[PBE+D3(BJ)] In3GaSe4 (Pm), -3.6% uniaxial strain along [100], other dimensions held: directionally averaged hole effective mass (harmonic mean) = 0.172 m₀, ΔE vs. the undeformed cell = 8.355 meV atom⁻¹, axial stress under uniaxial loading (tensile positive) = -2.651 GPa